Calculated properties

* Rh2Ni2Mg3In (space group Fmmm): DFT-r2SCAN average volume per atom 14.6 Å^3/atom